amorphous SiCN:H dielectric whose H atomic fraction is 39% (represented by Si36N22C28H54), reaction Si-CH3 + H2 → Si-H + CH4 of one molecule with one Si-CH3 bond, attack on Si bonded to 3 N and 1 C, cleaving one 1.86 Å bond to C that carries 3 H and 1 Si, at 109°, 112° and 113° to that bond, site chosen for low TS energy; r2SCAN+rVV10 (remark: the glass is a bond-switching model; other bonds change too); ΔE_ZPE at the TS (vs. free gas + empty glass) 0.14 eV
BPSG (Si28B6P4O75 model, Si:B:P = 14:3:2), reaction B-O + HCl → B-Cl + H-O of one molecule with one B-O bond, B–O scission at a site chosen as representative, 1.36 Å bond, target B bound to 3 O, leaving-group O shared by 1 B and 1 Si with a bridging angle of 137°; r2SCAN+rVV10 (remark: the glass is a bond-switching model; the attacked bond doesn't fully break); ΔE_ZPE at the TS (vs. free gas + empty glass) 0.01 eV; zero-point energy correction to the reaction energy (relative to the free gas and the empty glass) 0.13 eV
NH2/NH-terminated β-Si3N4(0001) (6.0 NH2 nm⁻², 6.0 NH nm⁻²), reaction N-H* + Ir(acac)3 → N-Ir(acac)2* + Hacac (first ligand exchange), 1.50 nm² supercell; r2SCAN+rVV10 (remark: a structure isn't fully relaxed); zero-point vibrational contribution to the energy of the activated complex, relative to the separated reactants -0.03 eV; zero-point energy correction to the adsorption energy before reaction 0.00 eV; ΔZPE of reaction (separated reactants → separated products) -0.01 eV
Y2Si2O7 in the amorphous state, reaction Si-O + H2O → Si-OH + H-O of one molecule with one Si-O bond, for cleavage of an individual 1.57 Å Si–O bond chosen for a low-lying transition state, target Si bearing 4 O, departing O shared by 1 Si and 1 Y, bridging angle 139°; r2SCAN+rVV10 (remark: a learned potential made the glass; other bonds change too; the highest of 2 saddles; rough, as the saddle's unstable mode wasn't resolved; the attacked bond doesn't fully break; includes a lasting rearrangement of the glass; a higher saddle may lie on the way); ΔE_ZPE at the TS (vs. free gas + empty glass) 0.09 eV
amorphous SiOCN containing 11 atomic percent hydrogen (modeled as Si40O40N18C10H14), reaction Si-N + H2O → Si-OH + H-N of one molecule with one Si-N bond, for one typical Si–N bond of length 1.72 Å, Si bound to 2 O and 2 N, departing N bound to 3 Si, Si–N–Si angles of 122° and 127° to this bond; r2SCAN+rVV10 (remark: the glass is a bond-switching model; the attacked bond doesn't fully break); ΔE_ZPE at the TS (vs. free gas + empty glass) 0.00 eV; zero-point energy correction to the reaction energy (relative to the free gas and the empty glass) 0.12 eV
Zr2Al2O7 in the amorphous state, reaction Al-O + NH3 → Al-NH2 + H-O of one molecule with one Al-O bond, local environment of one typical 1.78 Å bond: 5 O around the attacked Al, 2 Al and 1 Zr around the leaving O, whose remaining bonds make 95° and 136° with that bond; r2SCAN+rVV10 (remark: a learned potential made the glass; other bonds change too; the attacked bond doesn't fully break; includes a lasting rearrangement of the glass); ΔE_ZPE at the TS (vs. free gas + empty glass) 0.04 eV; zero-point energy correction to the reaction energy (relative to the free gas and the empty glass) 0.16 eV
hydrogenated amorphous silicon nitride (a-SiN:H, 20 at.% H, Si44N62H26 supercell), reaction Si-N + NH3 → Si-NH2 + H-N of one molecule with one Si-N bond, bond selected as typical, Si–N distance 1.71 Å, first shell of 4 N for the attacked Si and 3 Si for the leaving N, Si–N–Si angles involving the bond 111°, 131°; r2SCAN+rVV10 (remark: the glass is a bond-switching model; the attacked bond doesn't fully break); ΔE_ZPE at the TS (vs. free gas + empty glass) 0.03 eV
amorphous TiO2 with 4.1 OH per nm², reaction C4H12NOSi* + H2 → C4H13NOSi + H* at a full inhibitor layer of bis(dimethylamino)dimethylsilane (bound by SiMe2(NMe2)2 + H* → SiC4H12N* + C2H7N; 2.0 per nm²), 1.46 nm² cell; r2SCAN+rVV10 (remark: one patch of a glass that a learned potential made); zero-point energy of the transition state less that of the separated reactants 0.11 eV
a-SiO2 (1.4 free OH nm⁻²), etch step (*O)3SiF + HF(g) + HF(g) → (*O)2SiF2 + *OH + HF(g) (HF breaking the Si-O back bond, with a second HF as the proton's relay), central Si with r(Si–F) = 1.58 Å and r(Si–O) = 1.63, 1.63, 1.65 Å before reaction, scissile bond 1.65 Å, A_cell = 1.45 nm²; r2SCAN+rVV10 (remark: one patch of a glass that a learned potential made; one site of one small amorphous model; other bonds change too; the surface is metastable, as it has a lower form); zero-point energy difference, transition state minus isolated reactants 0.08 eV; ΔZPE of reaction (isolated reactants to isolated products) 0.12 eV
PSG with a 1:8 P:Si atomic ratio (modeled as Si32P4O74), reaction Si-O + NH3 → Si-NH2 + H-O of one molecule with one Si-O bond, at one 1.63 Å bond picked for a low transition state and for a low product, with the attacked Si bonded to 4 O, and the leaving O to 1 P and 1 Si at an angle of 155° to the bond; r2SCAN+rVV10 (remark: the glass is a bond-switching model; a higher saddle may lie on the way); ΔE_ZPE at the TS (vs. free gas + empty glass) 0.07 eV
porous organosilicate glass (SiCOH) with two methyl groups to three Si (modelled as Si27C18O45H54), reaction Si-CH3 + H2 → Si-H + CH4 of one molecule with one Si-CH3 bond, at one 1.83 Å bond picked for a low product, with the attacked Si bonded to 3 O and 1 C, and the leaving C to 3 H and 1 Si at angles of 110°, 110° and 111° to the bond; r2SCAN+rVV10 (remark: the glass is a bond-switching model; other bonds change too); ΔE_ZPE at the TS (vs. free gas + empty glass) 0.14 eV
hydrogenated amorphous silicon carbide (SiC:H) with 42% H (modelled as Si40C44H60), reaction Si-Si + HF → Si-F + H-Si of one molecule with one Si-Si bond, at one 2.4 Å bond picked for a low transition state, with the attacked Si bonded to 3 C and 1 Si, and the leaving Si to 3 C and 1 Si at angles of 96°, 101° and 118° to the bond; r2SCAN+rVV10 (remark: the glass is a bond-switching model; other bonds change too); ΔE_ZPE at the TS (vs. free gas + empty glass) -0.05 eV
H-precovered 4H-SiC(0001) surface with bilayer steps, bare only where the reaction needs open sites, reaction SiH2(g) + CH3* → CH2(SiH3)* (insertion in a surface bond) at a surface C atom at a step's edge, adjacent C-H group, surface supercell of 2.62 nm²; r2SCAN+rVV10 (remark: a structure isn't fully relaxed); zero-point vibrational contribution to the energy of the activated complex, relative to the separated reactants 0.01 eV; zero-point energy correction to the adsorption energy before reaction 0.10 eV; ΔE_ZPE of the product state, referenced to the separated reactants 0.09 eV